Simulation summary

Ga₅P₃Sb₂ (space group R3m)
functional: PET-MAD-S 1.6+D3(BJ) (machine-learned potential)
elastic modulus C44: 35.79 GPa
isotropic Poisson ratio (VRH): 0.251
H_V (empirical estimate): 6.007 GPa
polycrystalline P-wave velocity: 4.930 km/s
polycrystalline shear wave velocity: 2.844 km/s
θ_D from the mean sound velocity: 329.9 K

Zr₂Nb₂MoC₅ (space group R3̄m), +3% (112̄0) biaxial strain
functional: MACE-MPA-0 (machine-learned potential)
volume per atom: 12.4 Å³ per atom